According to r²SCAN, orthorhombic Hf₃CSb in Cmcm has a clean-limit coherence length of 2232 nm, a clean-limit London penetration depth (r2SCAN) of 68 nm, a r2SCAN product λ⟨ω²⟩ of EPC constant and mean square phonon frequency of 280 meV² and an Allen-Dynes logarithmic average frequency ω_ln calculated with the r2SCAN functional of 16.2 meV.
At the Eliashberg theory (on r2SCAN's linear response, with PBEsol's spin-orbit correction) level, Ta2Te in P4/nmm shows a clean-limit coherence length of 21.1 nm, a λ × mean-squared phonon energy from r2SCAN (SOC correction included, if any) of 170 meV² and a r2SCAN logarithmically averaged phonon energy ħω_log, with the spin-orbit coupling correction if any of 11.4 meV.
At the Eliashberg theory (on r2SCAN's linear response, with PBEsol's spin-orbit correction) level, tetragonal Ta₄N₅ in I4/m shows a clean-limit coherence length of 34 nm, a λ × mean-squared phonon energy from r2SCAN (SOC correction included, if any) of 850 meV² and a r2SCAN logarithmically averaged phonon energy ħω_log, with the spin-orbit coupling correction if any of 9.5 meV.
At the Eliashberg theory (on r2SCAN's linear response, with PBEsol's spin-orbit correction) level, trigonal Ta₂ZrC₃ in P3̄m1 (spin-orbit: if heavy) shows a clean-limit coherence length of 102 nm, a spread of the SC gap Δ(k) over the FS (r2SCAN, incl. any SOC correction) of 21 % and a λ × mean-squared phonon energy from r2SCAN (SOC correction included, if any) of 1245 meV².